Crystal  System  Functional  Remark  Result
a-HfO₂ with an OH site density of 6.7 sites/nm²  reaction O-H* + Hf(MeCp)2Me(OMe) → O-Hf(MeCp)2(OMe)* + CH4 (Hf(MeCp)2Me(OMe) = methoxo(methyl)bis(methylcyclopentadienyl)hafnium) at a full inhibitor layer of ethanol (bound by EtOH + OH* → C2H5O* + H2O; 5.9 per nm²), lateral cell area 1.19 nm², under 10 Pa of gas  transition-state theory on optB88-vdW//r2SCAN+rVV10  not checked against measurements; a higher saddle may lie on the way; a surface atom is drawn up, over an unknown barrier; an unconfirmed saddle; one patch of a glass that a learned potential made; with estimated vibrations  log10 of the net rate per site in s⁻¹, ignoring competing reactions (150 °C) -31.2; log10 of the net rate per site in s⁻¹, ignoring competing reactions (250 °C) -26.1; log10 of the net rate per site in s⁻¹, ignoring competing reactions (350 °C) -22.7
clean (0001) surface of ruthenium  reaction [C5H14NSi]* + Ta(NtBu)(NMe2)3 → NMe2* + [C5H14NSi]Ta(NtBu)(NMe2)2* (Ta(NtBu)(NMe2)3 = (tert-butylimido)tris(dimethylamido)tantalum) at a full inhibitor layer of (dimethylamino)trimethylsilane (bound by SiMe3(NMe2) → SiC5H14N* + ½ H2; 1.9 per nm²), lateral cell area 1.57 nm², under 10 Pa of gas  transition-state theory on r2SCAN+rVV10  not checked against measurements; from a constrained structure, not a true saddle; with estimated vibrations  log10 of the rate constant of the reaction from the adsorbed state in s⁻¹ (250 °C) -19.8
amorphous SiO2 with 4.1 OH per nm²  reaction CoCp(CO)2 → Co(C5H5)(CO)* + CO (CoCp(CO)2 = dicarbonyl(cyclopentadienyl)cobalt) at a full inhibitor layer of acetic acid (bound by AcOH + OH* → C2H3O2* + H2O; 3.4 per nm²), less one molecule per cell,, 1.45 nm² cell  r2SCAN+rVV10  not checked against measurements; one patch of a glass that a learned potential made; the slab has a lower form  reaction energy (from the separated reactants to the adsorbed products) 1.41 eV; reaction energy (from the separated reactants to the separated products) 1.60 eV
native oxide of Co metal (wurtzite CoO(0001) model, 5.7 bridging OH groups per nm²)  reaction MoO2Cl2 → MoO2Cl* + Cl* at a full inhibitor layer of acetylacetone (enol) (bound by Hacac + OH* → C5H7O2* + H2O; 2.8 per nm²), supercell area of 1.40 nm²  rev-vdW-DF2//r2SCAN+rVV10  not checked against measurements; a lower path may exist; from a constrained structure, not a true saddle; its electronic state is in doubt; the top may be a constrained point on the way into the layer; this method nearly closes the oxide's gap  transition-state energy (relative to the separated reactants) -0.60 eV; shift of the transition-state energy by the inhibitor (inhibited less uninhibited surface, each at its best site) 1.48 eV
clean (110) surface of tungsten  reaction MoO2Cl2 → MoOCl2* + O* at a full inhibitor layer of butanethiol (bound by BuSH → C4H9S* + ½ H2; 6.1 per nm²), less one molecule per cell,, supercell area of 1.48 nm²  optB88-vdW//r2SCAN+rVV10  not checked against measurements; the reference layer relaxed to a lower form; the top may be a constrained point on the way into the layer  transition-state energy (relative to the separated reactants) -0.80 eV; shift of the transition-state energy by the inhibitor (inhibited less uninhibited surface, each at its best site) 3.49 eV
amorphous Si3N4 with 4.3 NH2 and 4.3 NH per nm²  bis(ethylcyclopentadienyl)ruthenium adsorbed on a full inhibitor layer of 1,2-ethanedithiol (bound by ethanedithiol + NH2* → C2H5S2* + NH3; 3.4 per nm²), 1.16 nm² cell  transition-state theory on HSE06-D3(BJ)//r2SCAN+rVV10  not checked against measurements; crowded by its periodic images; one patch of a glass that a learned potential made; the reference layer relaxed to a lower form; the slab has a lower form; with estimated vibrations  Arrhenius activation energy of molecular desorption (250 °C) 0.70 eV; log10 of the rate constant of molecular desorption in s⁻¹ (150 °C) 9.9; log10 of the rate constant of molecular desorption in s⁻¹ (250 °C) 11.5; log10 of the rate constant of molecular desorption in s⁻¹ (350 °C) 12.6
clean TiN (100) facet  reaction Rh(acac)3 → Rh(acac)2* + acac* (Rh(acac)3 = tris(acetylacetonato)rhodium), supercell area of 1.78 nm²  r2SCAN+rVV10  this method missed its lab check on barriers; a higher saddle may lie on the way; crowded by its periodic images; the adsorbed molecule has a nearly broken bond  activation barrier (from the adsorbed state) 0.73 eV
non-crystalline Al₂O₃ with an areal fluorine density of 7.2 atoms nm⁻²  bis(ethylcyclopentadienyl)ruthenium adsorbed, supercell area of 1.11 nm²  r2SCAN+rVV10  one patch of a glass that a learned potential made; the slab has a lower form  change in the cell's dipole moment on adsorption (positive if its positive end points outward) 0.66 e Å; zero-point correction to the adsorption energy 0.03 eV; harmonic entropy of adsorption (250 °C, 1 bar) -186 J/(mol K)
clean (111) surface of copper  reaction [C4H7O2]* + Hf(NMe2)4 → NMe2* + [C4H7O2]Hf(NMe2)3* (Hf(NMe2)4 = tetrakis(dimethylamido)hafnium) at a full inhibitor layer of butanoic acid (bound by nPrCOOH → C4H7O2* + ½ H2; 6.1 per nm²), lateral cell area 1.48 nm², under 10 Pa of gas  transition-state theory on rev-vdW-DF2//r2SCAN+rVV10  not checked against measurements; a surface atom is drawn up, over an unknown barrier; from a constrained structure, not a true saddle; with estimated vibrations  Arrhenius activation energy of the reaction from the adsorbed state (250 °C) 3.79 eV; log10 of the rate constant of the reaction from the adsorbed state in s⁻¹ (250 °C) -26.6; log10 of the reaction probability per collision (250 °C) -41.9
clean (111) surface of platinum  tricarbonyl(trimethylenemethane)ruthenium adsorbed on a full inhibitor layer of butanal (bound by butanal → C4H7O* + ½ H2; 5.4 per nm²), less one molecule per cell,, supercell area of 1.67 nm²  optB88-vdW//r2SCAN+rVV10  not checked against measurements; the reference layer relaxed to a lower form  molecular adsorption energy (negative if bound) -0.65 eV
amorphous-like RuO₂ layer on Ru(0001) with 3.8 surface OH per nm² (modelling Ru's native oxide)  reaction CoCp2 → C10H9Co* + H* (by C-H scission, and then H2O leaves to the gas, taking the surface's OH with it; CoCp2 = bis(cyclopentadienyl)cobalt), supercell area of 1.57 nm²  r2SCAN+rVV10  this method missed its lab check on barriers; one patch of a glass that a learned potential made  transition-state energy (relative to the separated reactants) -0.99 eV
Ru(0001), with a full layer of H in fcc hollows versus amorphous Si3N4 with 4.3 NH2 and 4.3 NH per nm²  initial uptake of MoF6 with no inhibitor, precursor partial pressure 10 Pa  transition-state theory on rev-vdW-DF2//r2SCAN+rVV10 (no better than guessing on published processes)  this method missed its lab check on sticking probabilities; first steps on ideal surfaces, not a film's selectivity; one patch of a glass that a learned potential made; the limits are for a further step that takes 1 s or no time; the slab has a lower form; this approach missed its lab check on selectivity; uptake on H-covered Ru may be too low  lower limit of log10 of the uptake rate on H-covered Ru over that on Si3N4 (250 °C) -24.8; lower limit of log10 of the uptake rate on H-covered Ru over that on Si3N4 (400 °C) -21.3; lower limit of log10 of the uptake rate on H-covered Ru over that on Si3N4 (550 °C) -19.0; upper limit of log10 of the uptake rate on H-covered Ru over that on Si3N4 (250 °C) -12.4; upper limit of log10 of the uptake rate on H-covered Ru over that on Si3N4 (400 °C) -8.8; upper limit of log10 of the uptake rate on H-covered Ru over that on Si3N4 (550 °C) -6.5
Si(100)-(2×1), with one Cl on each dimer atom  reaction Cl* + Hf(MeCp)2Me(OMe) → Me* + Hf(MeCp)2Cl(OMe) (Hf(MeCp)2Me(OMe) = methoxo(methyl)bis(methylcyclopentadienyl)hafnium), 1.18 nm² cell  r2SCAN+rVV10  this method missed its lab check on barriers; a lower path may exist; the saddle covers only part of the step  activation barrier (from the adsorbed state) 0.69 eV; transition-state energy (relative to the separated reactants) 0.06 eV
clean (110) surface of molybdenum  MoF6 adsorbed on a full inhibitor layer of acetylacetone (enol) (bound by Hacac → C5H7O2* + ½ H2; 3.3 per nm²), lateral cell area 1.54 nm², under 10 Pa of gas  transition-state theory on rev-vdW-DF2//r2SCAN+rVV10  not checked against measurements; each molecule is taken to wait as the bound ion; the adsorbed precursor is ionized, so this holds only at about one per cell; with estimated vibrations  log10 of the equilibrium fractional coverage by the intact molecule, ignoring reactions (400 °C) -1.9
amorphous TiO2 with 4.1 OH per nm², carrying the product of O-H* + Mo(NMe2)4 → O-Mo(NMe2)3* + HNMe2  reaction Mo(NMe2)3* + H2 → MoH(NMe2)2* + HNMe2, 1.46 nm² cell, gas at 10 Pa  transition-state theory on r2SCAN+rVV10  not checked against measurements; a lower path may exist; its electronic state is in doubt; one patch of a glass that a learned potential made; the precursor's own reaction is doubtful; the product can fall back, so it assumes a further step that takes 1 s  log10 of the net rate per site in s⁻¹, ignoring competing reactions (150 °C) -11.9; log10 of the net rate per site in s⁻¹, ignoring competing reactions (250 °C) -9.0; log10 of the net rate per site in s⁻¹, ignoring competing reactions (350 °C) -6.5; log10 of the net rate per site in s⁻¹, ignoring competing reactions (450 °C) -4.7
a-MoO₃ surface (4.1 OH nm⁻²) representing the native oxide of molybdenum  reaction O-H* + Ru(EtCp)2 → O-Ru(EtCp)* + EtCpH (Ru(EtCp)2 = bis(ethylcyclopentadienyl)ruthenium) at a full inhibitor layer of 3-hexyne (bound by hexyne + H* → C6H11*; 2.7 per nm²), less one molecule per cell,, supercell area of 1.46 nm²  optB88-vdW//r2SCAN+rVV10  not checked against measurements; an unconfirmed saddle; one patch of a glass that a learned potential made  transition-state energy (relative to the separated reactants) 0.79 eV; activation barrier (from the adsorbed state) 1.88 eV; shift of the transition-state energy by the inhibitor (inhibited less uninhibited surface, each at its best site) 1.15 eV